Calculated properties

scandium vanadium oxide (Sc<sub>2</sub>VO<sub>5</sub>) [Pna2<sub>1</sub>, #33] | r2SCAN+U | electron occupation of the 3d subshell per scandium atom: 1.1 | DOS-weighted average of E − E<sub>VBM</sub> over occupied Sc 3d states: -4.04 eV | electron occupation of the 3d subshell per vanadium atom: 2.9 | DOS-weighted average of E − E<sub>VBM</sub> over occupied V 3d states: -3.89 eV | electron occupation of the 2p subshell per oxygen atom: 4.9 | DOS-weighted average of E − E<sub>VBM</sub> over occupied O 2p states: -3.77 eV
LaPdAsO [P4/nmm, #129] | r2SCAN meta-GGA | electron occupation of the 4s subshell per arsenic atom: 1.6 | band center ε_4s − E<sub>F</sub> of occupied As states: -11.64 eV | electron occupation of the 4p subshell per arsenic atom: 3.6 | band center ε_4p − E<sub>F</sub> of occupied As states: -3.64 eV | electron occupation of the 2p subshell per oxygen atom: 4.7 | band center ε_2p − E<sub>F</sub> of occupied O states: -4.09 eV
lanthanum magnesium manganese oxide (La<sub>2</sub>MgMnO<sub>6</sub>) [C2/m, #12] | r2SCAN+U | electron occupation of the 5d subshell per lanthanum atom: 1.1 | DOS-weighted average of E − E<sub>VBM</sub> over occupied La 5d states: -2.35 eV | electron occupation of the 4f subshell per lanthanum atom: 0.2 | DOS-weighted average of E − E<sub>VBM</sub> over occupied La 4f states: -1.47 eV | electron occupation of the 3d subshell per manganese atom: 4.8 | DOS-weighted average of E − E<sub>VBM</sub> over occupied Mn 3d states: -3.51 eV
Sr<sub>4</sub>Te<sub>3</sub>I<sub>2</sub> [C2/m, #12] | r2SCAN+rVV10 | electron occupation of the 5s subshell per tellurium atom: 1.8 | DOS-weighted average of E − E<sub>VBM</sub> over occupied Te 5s states: -9.35 eV | electron occupation of the 5p subshell per tellurium atom: 5.4 | DOS-weighted average of E − E<sub>VBM</sub> over occupied Te 5p states: -0.89 eV | electron occupation of the 5p subshell per iodine atom: 5.7 | DOS-weighted average of E − E<sub>VBM</sub> over occupied I 5p states: -2.40 eV
lanthanum copper germanide (La<sub>2</sub>CuGe<sub>3</sub>) [Pmm2, #25] | r2SCAN meta-GGA | electron occupation of the 5d subshell per lanthanum atom: 2.2 | band center ε_5d − E<sub>F</sub> of occupied La states: -2.29 eV | electron occupation of the 4f subshell per lanthanum atom: 0.2 | band center ε_4f − E<sub>F</sub> of occupied La states: -1.87 eV | electron occupation of the 3d subshell per copper atom: 9.7 | band center ε_3d − E<sub>F</sub> of occupied Cu states: -3.52 eV
Ca2AsBr [C2/c] | r2SCAN+rVV10 | electron occupation of the 4s subshell per arsenic atom: 1.8 | DOS-weighted average of E − E<sub>VBM</sub> over occupied As 4s states: -9.10 eV | electron occupation of the 4p subshell per arsenic atom: 5.0 | DOS-weighted average of E − E<sub>VBM</sub> over occupied As 4p states: -0.93 eV | electron occupation of the 4p subshell per bromine atom: 5.7 | DOS-weighted average of E − E<sub>VBM</sub> over occupied Br 4p states: -4.67 eV
Pd-Ga compound Pd<sub>7</sub>Ga [Fm-3m, #225] | r2SCAN meta-GGA | electron occupation of the 4d subshell per palladium atom: 9.3 | band center ε_4d − E<sub>F</sub> of occupied Pd states: -2.61 eV | electron occupation of the 4s subshell per gallium atom: 1.2 | band center ε_4s − E<sub>F</sub> of occupied Ga states: -6.68 eV | electron occupation of the 4p subshell per gallium atom: 2.0 | band center ε_4p − E<sub>F</sub> of occupied Ga states: -3.71 eV
Cr-Pd-Sn compound CrPd<sub>15</sub>Sn<sub>4</sub> [P4/mmm, #123] | r2SCAN meta-GGA | electron occupation of the 3d subshell per chromium atom: 4.8 | band center ε_3d − E<sub>F</sub> of occupied Cr states: -1.84 eV | electron occupation of the 4d subshell per palladium atom: 9.4 | band center ε_4d − E<sub>F</sub> of occupied Pd states: -2.79 eV | electron occupation of the 5s subshell per tin atom: 1.4 | band center ε_5s − E<sub>F</sub> of occupied Sn states: -7.67 eV
calcium palladium fluoride (CaPd<sub>3</sub>F<sub>9</sub>) [Cc, #9] | r2SCAN meta-GGA | electron occupation of the 4d subshell per palladium atom: 8.2 | DOS-weighted average of E − E<sub>VBM</sub> over occupied Pd 4d states: -2.01 eV | electron occupation of the 2p subshell per fluorine atom: 5.6 | DOS-weighted average of E − E<sub>VBM</sub> over occupied F 2p states: -4.08 eV
NaPd6InO8 [Pm-3] | r2SCAN meta-GGA | electron occupation of the 2p subshell per oxygen atom: 4.9 | band center ε_2p − E<sub>F</sub> of occupied O states: -5.12 eV
Ba<sub>3</sub>GeI<sub>2</sub> [Fddd, #70] | r2SCAN+rVV10 | electron occupation of the 5p subshell per barium atom: 6.0 | DOS-weighted average of E − E<sub>VBM</sub> over occupied Ba 5p states: -14.03 eV | electron occupation of the 4s subshell per germanium atom: 1.7 | DOS-weighted average of E − E<sub>VBM</sub> over occupied Ge 4s states: -6.67 eV | electron occupation of the 4p subshell per germanium atom: 4.5 | DOS-weighted average of E − E<sub>VBM</sub> over occupied Ge 4p states: -0.44 eV
MnTi5S10 [P-3m1] | r2SCAN+rVV10 | electron occupation of the 3d subshell per manganese atom: 5.5 | band center ε_3d − E<sub>F</sub> of occupied Mn states: -3.58 eV | electron occupation of the 3d subshell per titanium atom: 2.7 | band center ε_3d − E<sub>F</sub> of occupied Ti states: -3.47 eV | electron occupation of the 3p subshell per sulfur atom: 4.6 | band center ε_3p − E<sub>F</sub> of occupied S states: -3.65 eV
Ti-Co-Ni compound TiCoNi<sub>2</sub> [P4/mmm, #123] | r2SCAN meta-GGA | electron occupation of the 3d subshell per titanium atom: 3.0 | band center ε_3d − E<sub>F</sub> of occupied Ti states: -2.86 eV | electron occupation of the 3d subshell per cobalt atom: 7.9 | band center ε_3d − E<sub>F</sub> of occupied Co states: -2.15 eV | electron occupation of the 3d subshell per nickel atom: 8.8 | band center ε_3d − E<sub>F</sub> of occupied Ni states: -2.48 eV
zirconium cobalt germanide (ZrCoGe) [P-62m, #189] | r2SCAN meta-GGA | electron occupation of the 4p subshell per germanium atom: 3.2 | band center ε_4p − E<sub>F</sub> of occupied Ge states: -3.48 eV
ordered Ba<sub>0.5</sub>Sr<sub>0.5</sub>CuGe [P-3m1, #164] | r2SCAN meta-GGA | electron occupation of the 4p subshell per germanium atom: 3.8 | band center ε_4p − E<sub>F</sub> of occupied Ge states: -1.69 eV
Sr3InO [C2/m] | r2SCAN+rVV10 | electron occupation of the 5s subshell per indium atom: 1.7 | band center ε_5s − E<sub>F</sub> of occupied In states: -5.11 eV | electron occupation of the 5p subshell per indium atom: 3.1 | band center ε_5p − E<sub>F</sub> of occupied In states: -1.05 eV | electron occupation of the 2p subshell per oxygen atom: 5.4 | band center ε_2p − E<sub>F</sub> of occupied O states: -3.70 eV